Simulation summary

crystal	case	theory	remark	result
metathesis reaction GeCl₄ + AlH(CH₃)₂ → GeHCl₃ + Al(CH₃)₂Cl in the gas phase	-	r2SCAN-D4//ωB97X-D3(BJ)	not checked against measurements	enthalpy of reaction at 298 K -115.6 kJ/mol
gas-phase reaction La(OEt)3 + H2O → La(OH)(OEt)2 + EtOH	-	r2SCAN-D4//PBE0-D3(BJ)	not checked against measurements	reaction enthalpy at 298 K 7.9 kJ/mol
gas-phase reaction cyclo[CH(CH2CH3)CH2CH2CH2CH2] → cyclo[C(CH2CH3)CH2CH2CH2CH] + H2	-	r2SCAN+rVV10//PBE0-D3(BJ)	not checked against measurements	reaction enthalpy at 298 K 104.8 kJ/mol
the gas-phase reaction SiBr3CH3 → SiBr3 + CH3	-	r2SCAN-D4//PBE0-D3(BJ)	not checked against measurements	reaction enthalpy at 298 K 343.8 kJ/mol
gas-phase reaction La(vinyl)3 → LaH(vinyl)2 + C2H2	-	ωB97M(2)//PBE0-D3(BJ)	not checked against measurements	reaction enthalpy at 298 K 189.0 kJ/mol
gas-phase reaction PH2(nPr) → PH3 + propene	-	PBE0-D3(BJ)	not checked against measurements	reaction enthalpy at 298 K 102.0 kJ/mol; ΔS(298 K, 1 bar) for the reaction 155 J/(mol K)
the gas-phase ligand exchange Rh(C2H4)2Cp + AlH3 → RhH(C2H4)2 + AlH2Cp	-	ωB97M-V//ωB97X-D3(BJ)	not checked against measurements	enthalpy of reaction at 298 K 82.8 kJ/mol; ΔGr at 1 bar and 100 °C 67.4 kJ/mol; ΔGr at 1 bar and 200 °C 63.2 kJ/mol; ΔGr at 1 bar and 300 °C 59.1 kJ/mol; ΔGr at 1 bar and 400 °C 54.9 kJ/mol
gas-phase reaction cyclo[CH2CH2CH2CHCH] → cyclo[CH2CH2CHCHCH] + H	-	rev-vdW-DF2//PBE0-D3(BJ)	not checked against measurements	reaction enthalpy at 298 K 339.4 kJ/mol
gas-phase reaction TaI5 + H2S → TaI4(SH) + HI	-	ωB97M(2)//PBE0-D3(BJ)	not checked against measurements	reaction enthalpy at 298 K 20.3 kJ/mol
gas-phase reaction AlMe2(NHMe) → AlHMe2 + HN=CH2	-	PBE0-D3(BJ)	not checked against measurements	reaction enthalpy at 298 K 213.2 kJ/mol; ΔS(298 K, 1 bar) for the reaction 154 J/(mol K)
the gas-phase protolysis SiH2Cl2 + CH3CH(CH3)OH → SiHCl2OCH(CH3)2 + H2	-	PBE0-D3(BJ)//ωB97X-D3(BJ)	-	enthalpy of reaction at 298 K -104.5 kJ/mol
gas-phase reaction Mg(NMe2)2 + NH3 → Mg(NH2)(NMe2) + HNMe2	-	r2SCAN-D4//PBE0-D3(BJ)	not checked against measurements	reaction enthalpy at 298 K -10.5 kJ/mol
gas-phase reaction AlCp → Al + Cp	-	optB88-vdW//PBE0-D3(BJ)	not checked against measurements	reaction enthalpy at 298 K 372.4 kJ/mol
gas-phase reaction Zn(C2H5)Br → ZnHBr + C2H4	-	ωB97M(2)//PBE0-D3(BJ)	not checked against measurements	reaction enthalpy at 298 K 110.0 kJ/mol
gas-phase silylation Rh(hfac)(CO)2 + Si2H6 → Rh(SiH3)(CO)2 + SiH3OC(CF3)(CHC(CF3)(O))	hfac: hexafluoroacetylacetonate	r2SCAN-D4//ωB97X-D3(BJ)	not checked against measurements	enthalpy of reaction at 298 K 81.6 kJ/mol
gas-phase reaction AlF2I → AlF2 + I	-	r2SCAN-D4//PBE0-D3(BJ)	not checked against measurements	reaction enthalpy at 298 K 326.5 kJ/mol